Computed values

In3Te2 (#166), at 2 GPa / WC / electronic DOS in a window of about ±0.2 eV centered on the Fermi energy: 0.336 states/eV per atom